DFT results

| Compound | System | Method | Remark | Hirshfeld moment of In [μB] | Net spin moment [μB] |
|---|---|---|---|---|---|
| one In atom on free-standing pristine monolayer 1H-WSe2, at 4% biaxial tension | where it lands | r2SCAN+rVV10 | the spin state depends on the k-mesh | 0.00 | 1 |